Computed values

When the 24 Zn atoms in a-GaZnO (Ga:Zn = 2:1) (melt-quench model no. 7, without defects) is calculated with r²SCAN (remark: not checked against measurements; a learned potential made the glass), the standard deviation over atoms of the initial-state Zn 1s shift is 0.38 eV, the lowest initial-state Zn 1s binding-energy shift (relative to their mean) is -0.67 eV and the highest initial-state Zn 1s binding-energy shift (relative to their mean) is 0.91 eV.